## amorphous InGaZnO4, Zn atom (neighbours O at 1.92, 2.00 and 2.01 Å; nearest metal Ga at 2.89 Å; 1.97 Å from the defect) at an O vacancy holding one H (charge 0; as H on metal; the missing O was bonded to 1 Ga and 2 Zn; nearest metals Zn at 1.8 Å, Ga at 1.9 Å, Zn at 2.0 Å, Zn at 2.7 Å and Zn at 3.3 Å)
DFT (r2SCAN) results
remark: a learned potential made the glass; it may ionize in a larger cell; this form is never the stable one in HSE06
local s spin magnetization inside the PAW sphere: 0.015 electrons
atomic p spin population (PAW sphere): 0.024 electrons
local d spin magnetization in the PAW sphere: 0.014 electrons

## amorphous phase of In-Ga-Zn-O with 1:3:2 cation stoichiometry, O atom (neighbours Ga at 1.86 Å (which has 4 O), Ga at 1.96 Å (5 O), Ga at 1.98 Å (4 O); 5.26 Å from the defect) at an O vacancy (charge +1; the missing O was bonded to 3 Ga; nearest metals Ga at 2.1 Å, Ga at 2.5 Å, Ga at 2.6 Å, Zn at 2.7 Å and Ga at 3.5 Å)
DFT (r2SCAN) results
remark: a learned potential made the glass; this form is never the stable one in HSE06
local s spin magnetization inside the PAW sphere: 0.010 electrons
atomic p spin population (PAW sphere): 0.096 electrons

## amorphous phase of In-Ga-Zn-O with 1:3:6 cation stoichiometry, Ga atom (neighbours O at 1.86, 1.90, 1.91 and 2.17 Å; nearest metal Zn at 2.82 Å; 1.83 Å from the defect) at an O vacancy with one H 2.4 Å away (charge 0; as H on metal; the missing O was bonded to 1 Ga and 2 Zn; the metals nearest to the vacant site are Zn at 1.6 Å, Ga at 1.8 Å, Ga at 2.7 Å, Zn at 2.9 Å and Zn at 3.4 Å)
LAK on r²SCAN geometries results
remark: a learned potential made the glass; this form is never the stable one in HSE06
local s spin magnetization inside the PAW sphere: 0.053 electrons
atomic p spin population (PAW sphere): 0.052 electrons
local d spin magnetization in the PAW sphere: 0.009 electrons

## amorphous In-Ga oxide (In:Ga = 1:5), H atom (neighbours Ga at 1.61 Å (which has 4 O); nearest O at 2.71 and 2.81 Å) at an O vacancy holding one H (charge 0; as H on metal; the missing O was bonded to 1 In and 2 Ga; nearest metals Ga at 1.9 Å, In at 2.2 Å, Ga at 2.3 Å, Ga at 3.1 Å and Ga at 3.5 Å)
LAK on r²SCAN geometries results
remark: a learned potential made the glass; this form is never the stable one in HSE06
local s spin magnetization inside the PAW sphere: 0.001 electrons